{"compound": "CaB6", "space_group": "Pm-3m, #221", "method": "GGA-PBEsol", "lowest Γ-point phonon frequency excluding acoustic modes (imaginary reported as negative) [cm⁻¹]": 122.4}
{"compound": "BSnN2Cl", "space_group": "I-4m2, #119", "method": "GW (G0W0@PBE)", "theoretical Eg [eV]": 2.04}
{"compound": "CoRh2CuAl8", "space_group": "Cmmm", "method": "GGA-PBE", "theoretical density [g/cm^3]": 4.596, "average nearest-neighbor distance ⟨dNN⟩ [Å]": 2.500, "lattice parameter a [Å]": 5.458, "b-axis lattice constant [Å]": 8.500, "lattice parameter c [Å]": 8.476, "average Co-site bond length (10 nearest neighbors) [Å]": 2.543}
{"compound": "GeSi2O6", "space_group": "C2, #5", "system": "-0.8% uniaxial strain parallel to [001]", "method": "MACE-MPA-0 (machine-learned potential)", "elastic strain energy [meV atom⁻¹]": 0.247, "σ_uniaxial (tensile > 0) [GPa]": -0.730}
{"compound": "ZnCdTe2", "space_group": "P3m1, #156", "system": "+1.6% (0001) biaxial strain, out-of-plane dimension fixed", "method": "GGA-PBE", "harmonic mean of the directional hole effective masses [m_0]": 0.160, "elastic strain energy [meV atom⁻¹]": 4.134, "mean in-plane normal stress in the tension-positive convention [GPa]": 1.284}
{"compound": "Zn3Se2Te", "space_group": "P-3m1, #164", "method": "GGA-PBE", "V/N [A^3/atom]": 20.8}
{"compound": "Zn2HgCdS4", "space_group": "P3m1, #156", "method": "GGA-PBE", "effective mass of electrons [m_0]": 0.10}
{"compound": "Hg4S3Se", "space_group": "C2/m, #12", "system": "fixed Pb4S3Se cell", "method": "r²SCAN", "average nearest-neighbor distance ⟨dNN⟩ [Å]": 2.702, "average Hg-site bond length (6 nearest neighbors) [Å]": 3.029}